DFT results

When TiTaCN (C2/m) is calculated with r2SCAN, the average bond length from Ta to its 6 closest atoms is 2.194 Å.